First-principles data

cluster of 2 niobium atoms on hydroxylated monoclinic HfO₂(-111) with terminal and bridging OH densities of 2.3 and 2.3 per nm², putative global minimum, unreacted with the surface
functional: DFT-PBEsol
remark: the same calculation in r2SCAN+rVV10 missed its lab check; rests on an intact structure that is metastable against reacting with the surface; the program warned about an electronic state
average binding energy per atom of the supported cluster, free-atom reference (positive = bound): 4.54 eV